AsTe₃ in R3̄m by r2SCAN+rVV10 -> bulk modulus K 62 GPa
Ca4IrO6 in R-3c by r2SCAN meta-GGA -> bulk modulus K 121 GPa
Sr₂AsF in Pmmn by r2SCAN meta-GGA -> bulk modulus K 46 GPa
chervetite (lead pyrovanadate) by r2SCAN+U+rVV10 -> bulk modulus K 56 GPa
Hf₄C₃O in Cmmm by r2SCAN meta-GGA -> bulk modulus K 242 GPa
Rh-Zn compound RhZn₄ in I4/m by r2SCAN meta-GGA -> bulk modulus K 133 GPa
CaLaCoNbO₆ in P2₁ by r2SCAN meta-GGA -> bulk modulus K 158 GPa
Li₂BiSe₃ (lithium bismuth selenide) in P1̄ by r2SCAN meta-GGA -> bulk modulus K 18 GPa
PbPr2Si2S8 in Cc by r2SCAN meta-GGA -> bulk modulus K 44 GPa
AlSiCN in Pmc21 by r2SCAN meta-GGA -> bulk modulus K 216 GPa
hexagonal Laves phase ScFe₂ in P6₃/mmc by r2SCAN meta-GGA -> bulk modulus K 111 GPa
ScSe₅ (scandium selenide) in P2₁/c by r2SCAN meta-GGA -> bulk modulus K 17 GPa
LiBH₃ in P2₁/c by r2SCAN+rVV10 -> bulk modulus K 30 GPa
Cr₂B₃ (chromium boride) in Cmcm by r2SCAN meta-GGA -> bulk modulus K 213 GPa
MnC₄H₂N₈·6H₂O in P1̄ by r2SCAN+rVV10 -> bulk modulus K 25 GPa
Fe-Co compound Fe₃Co₅ in Cmmm by r2SCAN meta-GGA -> bulk modulus K 199 GPa
LiMn2F7 in C2/c by r2SCAN+U -> bulk modulus K 46 GPa
2H-MoSe2 in P63/mmc by r2SCAN+rVV10 -> bulk modulus K 50 GPa; vs experiment: bulk modulus = 45.7 GPa
Cs2LiVO4 in Cmc21 by r2SCAN+rVV10 -> bulk modulus K 38 GPa
niobium iron antimonide in F4̄3m by r2SCAN meta-GGA -> bulk modulus K 179 GPa
Sc-Mg-Al compound ScMg₂Al in Pmmm by r2SCAN meta-GGA -> bulk modulus K 59 GPa
LuNiC2 in Amm2 by r2SCAN meta-GGA -> bulk modulus K 178 GPa
PbSb2O6 in P-31m by r2SCAN meta-GGA -> bulk modulus K 106 GPa
lithium metaarsenate in R3c by r2SCAN meta-GGA -> bulk modulus K 179 GPa
lithium manganese phosphate in Cc by r2SCAN+U -> bulk modulus K 60 GPa
Co2Al9 in P21/c by r2SCAN meta-GGA -> bulk modulus K 116 GPa
lithium thiocyanate in Pnma by r2SCAN+rVV10 -> bulk modulus K 26 GPa
Y-Ni-Al compound YNiAl₅ in P4/mmm by r2SCAN meta-GGA -> bulk modulus K 97 GPa
Sc-Mg-Co compound Sc₃MgCo₂ in R3̄m by r2SCAN meta-GGA -> bulk modulus K 74 GPa
Hf-Pt-Ga compound HfPtGa in Pnma by r2SCAN meta-GGA -> bulk modulus K 173 GPa
Li₉NS₃ in Pm3̄m by r2SCAN meta-GGA -> bulk modulus K 50 GPa
Fe₂Co₃Si (iron cobalt silicide) in P3̄m1 by r2SCAN meta-GGA -> bulk modulus K 213 GPa